rock-salt NbN by r2SCAN+SOC (remark: doubtful) => density of states within about 0.2 eV of the Fermi level 0.434 states/eV per atom